{"compound": "trigonal K2LiIrH6", "space_group": "P-3m1, trigonal", "method": "HSE06", "lowest q = 0 optical phonon frequency ν_opt (minus sign if imaginary) [cm^-1]": 79.20}